Computed values

[r2SCAN meta-GGA] Hf6RuZn in I4/mmm: ε″ (interband, 0.5 eV) = 85, ε″ (interband, 0.75 eV) = 64, ε″ (interband, 1 eV) = 48, ε″ (interband, 1.25 eV) = 33, ε″ (interband, 1.5 eV) = 25, ε″ (interband, 2 eV) = 25
[r2SCAN meta-GGA] HfVInC in P-6m2: magnitude of the V quadrupole coupling constant = 0.250 MHz, highest V NQR frequency = 0.054 MHz, EFG tensor eigenvalue Vzz for C = 0.07 ×10²¹ V/m², EFG asymmetry (C) = 0.00
[r²SCAN+U] orthorhombic CoCrF5 in Immm, #71: net spin moment = 0.00 μB/atom
[r²SCAN shifted to the HSE06 gap] tetragonal Li2YAsO in P4/mmm, #123: calculated blueshift of the absorption onset from the bandgap = 0.00 eV, photon energy hν at the 10 per micron onset of direct absorption = 0.60 eV, optical absorption coefficient for vertical transitions at a wavelength of 589 nm = 14 per μm, photovoltaic efficiency limit of a 0.5 μm film from direct optical transitions = 13.5 %
[r2SCAN meta-GGA] hexagonal Zr4ZnGaN2 in P-6m2, #187: average Bader volume per Zr atom = 14.3 Å^3, average Bader volume per Zn atom = 23.4 Å^3, average Bader volume per Ga atom = 23.8 Å^3, average Bader volume per N atom = 12.4 Å^3
[r²SCAN+rVV10] trigonal TlAm2Cl6 in P-31m, #162: heat of formation = -2.19 eV per atom
[r2SCAN meta-GGA] trigonal YMgRh2Si2 in P-3m1, #164: wavelength of the reflectance dip = 630 nm, dip reflectance = 43 %
[r2SCAN meta-GGA] monoclinic LaIn3S6 in P21/m, #11: incompressibility = 68 GPa
[r2SCAN meta-GGA] tetragonal WIrZn in P4/nmm, #129: reflectivity for light of wavelength 450 nm = 56 %, reflectivity for light of wavelength 550 nm = 58 %, reflectivity for light of wavelength 633 nm = 55 %, reflectivity for light of wavelength 650 nm = 55 %
[r²SCAN + SOC] monoclinic Ca2HfZrO6 in P21/c, #14: spin splitting of the valence band = 0.00 meV, linear-in-k valence-band spin-splitting parameter = 0.00 eV Å, conduction-electron spin splitting = 0.00 meV, conduction band spin splitting parameter αc = 0.00 eV Å
[r2SCAN meta-GGA] tetragonal ScAu4Zn3 in P4/mmm, #123: G = 26.8 GPa, modulus of elasticity in tension = 75.0 GPa, Poisson's coefficient ν = 0.40, ρ = 12.9 g/cm3, inverse volume compressibility = 124 GPa, universal elastic anisotropy (AU) = 3.9
[r2SCAN meta-GGA] cubic K2LiAgF6 in Fm-3m, #225: ⟨q_Bader⟩(K) = 0.90 e, ⟨q_Bader⟩(Li) = 0.92 e, ⟨q_Bader⟩(Ag) = 1.56 e, ⟨q_Bader⟩(F) = -0.71 e